Simulation summary

r²SCAN+rVV10 with HSE06 band edges gives substitutional oxygen on the phosphorus site (OP) in Ca6Sb2AsP (P21/c) (in the growth that favours it most) (remark: further charges may be stable) a formation energy at the VBM for charge state +1 of 0.67 eV and a formation energy at the VBM for charge state -1 of 4.41 eV. HSE06 gives a (0001)-oriented ilmenite-type ZnGeO3 surface (outermost layer Zn, subsurface 3 O, from the bulk band edges) an ionisation energy of 7.5 eV. r²SCAN predicts that a (100)-oriented Eu5Pb3 surface (I4/mcm) (outermost layer Eu, subsurface Pb) has an atom-projected moment m of the Eu atoms closest to the surface of 6.98 μ_B. HSE06 gives a (101)-oriented Cs2CuF6 surface (I4/mmm) (outermost layer Cs, subsurface 3 F, from the bulk band edges) an ionisation energy of 8.6 eV. r²SCAN+U predicts that a (100)-oriented CaNiVO(PO4)2 surface (Pnma) (outermost layer half a layer of O, subsurface P, Ca, O, O, half a layer of O and V) has a γ_surf of 1.2 J m⁻². r²SCAN gives the (110) surface of Al2Ge2O7 (C2/c) (ending in half a plane of Ge2O2 over O) a perpendicular relaxation of the outermost germanium atoms away from the slab's central plane of -0.78 Å and a perpendicular relaxation of the outermost oxygen atoms away from the slab's central plane of -0.11 Å. r²SCAN+rVV10 with HSE06 band edges predicts that substitutional indium on the cadmium site (InCd) in Cd3Te2Se (Cc) (site 4a at 0.0 0.24 0.52, in the growth that favours it most) has a formation energy (E_F = E_g/2) of -0.16 eV. HSE06 predicts that the (001) surface of BiSe2 (C2/m) (ending in Se over Bi, from the bulk band edges) has an electron affinity χ of 3.9 eV. HSE06 predicts that a (001)-oriented Sr3AlAs3 surface (Cmce) (outermost layer Sr, subsurface 2 Sr, from the bulk band edges) has an electron affinity χ of 2.1 eV. r²SCAN gives an excess electron self-trapped as a small polaron in FeAl3 (P42/mnm) (remark: no self-trapped carrier was found) an E_trap of 0.00 eV. r²SCAN predicts that a (001)-oriented ordered In0.75Al0.25N surface (Cm) (outermost layer half a layer of In, subsurface N, from the bulk band edges) has an electron affinity χ of 3.8 eV. r²SCAN gives the (100) surface of YScCu (Pnma) (ending in Cu over Sc) a mean in-plane tensile surface stress of 0.8 N/m. r²SCAN with HSE06 band edges gives an oxygen interstitial (O_i) in Ca2ZnO3 (Cmc21) a ZPL for capture of a valence-band hole (initial charge state -2) of 2.37 eV, a reorganisation energy λ for hole capture by a centre of charge -2 of 0.85 eV, a mean phonon energy of the q → q + 1 hole-capture transition with q = -2 of 44 meV, a lower bound on the Huang–Rhys factor S for hole capture in charge state -2 of 19.5, a classical hole capture barrier from the configuration coordinate diagram (initial charge -2) of 0.67 eV and an E_em (radiative h⁺ capture, initial charge -2) of 1.51 eV. HSE06 predicts that a (01-12)-oriented CoSnF6 surface (R-3) (outermost layer half a layer of F, subsurface 2 F and CoSn, from the bulk band edges) has an electron affinity χ of 5.0 eV. r²SCAN with HSE06 band edges predicts that substitutional chromium on the zirconium site (CrZr) in ordered Hf0.5Zr0.5O2 (Cmmm) has a zero-phonon transition energy for electron capture by the q = 0 defect of 3.65 eV, a relaxation energy for electron capture in charge state 0 of 0.91 eV, a ⟨ħω⟩ (e⁻ capture, initial q = 0) of 77 meV, a lower bound on the Huang–Rhys factor S for electron capture in charge state 0 of 11.7, a classical nonradiative multiphonon (NMP) barrier for electron capture in charge state 0 of 2.08 eV and a PL band maximum ħω_max for radiative capture of a CBM electron in charge state 0 of 2.75 eV. r²SCAN+U gives the (011) surface of NbVF6 (P-1) (ending in F over 2 F) an E − E_VBM of occupied surface states of 0.32 eV and a mean in-plane tensile surface stress of 0.4 N/m. r²SCAN gives Ru migration by the interstitial mechanism in Y2O3 (Ia-3) (bixbyite, charge +2) (remark: At the highest saddle the closed shell isn't the lowest electronic state; If the spin changes on the way, to 2 unpaired electrons, the barrier in r2SCAN could be as low as 3.00 eV; If the spin changes on the way, to 2 unpaired electrons, the barrier in HSE06 could be as low as 3.08 eV; If the spin changes on the way, to 4 unpaired electrons, the barrier in r2SCAN in the smaller cell could be as low as 3.35 eV) a barrier to long-range migration in three dimensions of 3.83 eV. r²SCAN predicts that the (100) surface of HfZr2IrAu2Al3 (Amm2) (ending in Au2Al3 over HfZr2Ir and, on the other side, ending in HfZr2Ir over Au2Al3) has a surface energy averaged over both terminations of 2.17 J m⁻² and a tensile surface stress averaged over both faces and all in-plane directions of 1.8 N/m. r²SCAN with HSE06 band edges predicts that substitutional erbium on the gallium site (ErGa) in Ga2O3 (Pbcn) (remark: further charges may be stable) has a zero-phonon transition energy for electron capture by the q = +1 defect of 3.35 eV, a relaxation energy for electron capture in charge state +1 of 1.32 eV, a ⟨ħω⟩ (e⁻ capture, initial q = +1) of 57 meV, a lower bound on the Huang–Rhys factor S for electron capture in charge state +1 of 23.2, a classical nonradiative multiphonon (NMP) barrier for electron capture in charge state +1 of 0.78 eV and a PL band maximum ħω_max for radiative capture of a CBM electron in charge state +1 of 2.03 eV. r²SCAN+rVV10 gives the (0001) surface of Cs2CeCl6 (P-3m1) (ending in Cs over 3 Cl) a perpendicular relaxation of the outermost cesium atoms away from the slab's central plane of -0.15 Å. r²SCAN+U predicts that the (10-10) surface of BaMgNiF6 (P-31c) (ending in half a plane of Ba2F4 over MgNi, from the bulk band edges) has an electron affinity χ of 1.5 eV. r²SCAN predicts that TiV3O9 (C2/c) has a cell volume per atom of 15 A^3/atom. r²SCAN gives a (010)-oriented LaPO4 surface (P21/c) (outermost layer O, subsurface O and LaPO) a γ_surf of 0.6 J m⁻². r²SCAN predicts that MnOF2 (P21/c) has an E_f of -2.2 eV/atom.